Calculated properties

| compound | case | method | remark | energy relative to 1 perovskite SrTiO3 + 1 rock-salt SrO [meV per formula unit] |
|---|---|---|---|---|
| Ruddlesden–Popper (RP) compound Sr₂TiO₄ | at zero stress | HSE06 on r2SCAN+rVV10 geometries | not checked against measurements | -207.7 |